{"compound": "the gas-phase protolysis BCl2I + HI → BClI2 + HCl", "method": "PBE0-D3(BJ)//ωB97X-D3(BJ)", "remark": "the same calculation in ωB97M-V missed its lab check on activation energies", "activation enthalpy at 298 K relative to the separated reactants on the singlet surface [kJ/mol]": 81.7}
{"compound": "the gas-phase ligand exchange VCl4 + Si2H6 → VHCl3 + SiH3SiH2Cl", "method": "PBE0-D3(BJ)//ωB97X-D3(BJ)", "remark": "not checked against measurements", "enthalpy barrier at 298 K with respect to the free reactants on the doublet potential energy surface [kJ/mol]": 91.6}
{"compound": "gas-phase ligand exchange Ni(CH2CHCH2)Cp + In(CH3)3 → Ni(CH3)Cp + In(CH2CHCH2)(CH3)2", "method": "r2SCAN-D4//ωB97X-D3(BJ)", "remark": "not checked against measurements; the saddle lies below the separated products; part of the path wasn't followed, so the barrier may be higher", "activation enthalpy at 298 K relative to the separated reactants on the singlet surface [kJ/mol]": 69.9}
{"compound": "gas-phase protonolysis Al(CH3CH(CH3)O)(CH3)F + HF → Al(CH3CH(CH3)O)F2 + CH4", "method": "ωB97M-V//ωB97X-D3(BJ)", "remark": "this method missed its lab check on activation energies", "activation enthalpy at 298 K relative to the separated reactants on the singlet surface [kJ/mol]": -18.4}
{"compound": "vapor-phase ligand metathesis of Rh(C2H5)2Cl with Zn(C2H5)2 giving Rh(C2H5)3 and Zn(C2H5)Cl", "method": "PW6B95-D3(BJ)//ωB97X-D3(BJ)", "remark": "not checked against measurements; the saddle lies below the separated products", "activation enthalpy at 298 K relative to the separated reactants on the singlet surface [kJ/mol]": -65.8}
{"compound": "reaction of SiBr4 with HN(CH3)2 to form SiBr3N(CH3)2 and HBr in the gas phase", "method": "r2SCAN-D4//ωB97X-D3(BJ)", "remark": "the same calculation in ωB97M-V missed its lab check on activation energies", "activation enthalpy at 298 K relative to the separated reactants on the singlet surface [kJ/mol]": 12.8}
{"compound": "gas-phase abstraction Ti(N(CH3)2)2Cl2 + CH3 → Ti(CH3NCH2)(N(CH3)2)Cl2 + CH4", "method": "PW6B95-D3(BJ)//ωB97X-D3(BJ)", "remark": "the same calculation in ωB97M-V missed its lab check on activation energies", "enthalpy barrier at 298 K with respect to the free reactants on the doublet potential energy surface [kJ/mol]": 19.9}
{"compound": "reaction of SiH2I2 with (CH3)2NNH2 to form SiH2INHN(CH3)2 and HI in the gas phase", "method": "CCSD(T)//ωB97X-D3(BJ)", "remark": "the same calculation in ωB97M-V missed its lab check on activation energies; the saddle lies below the separated products; its basis overbinds saddles with such heavy atoms, so the barrier is probably too low", "activation enthalpy at 298 K relative to the separated reactants on the singlet surface [kJ/mol]": 5.7}
{"compound": "gas-phase oxidative addition Rh(C2H4)2(acac) + N2H4 → Rh(C2H4)2(acac)(NH2)2", "system": "acac: acetylacetonate", "method": "ωB97M-V//ωB97X-D3(BJ)", "remark": "this method missed its lab check on activation energies; spin-contaminated", "activation enthalpy at 298 K relative to the separated reactants on the singlet surface [kJ/mol]": 208.5}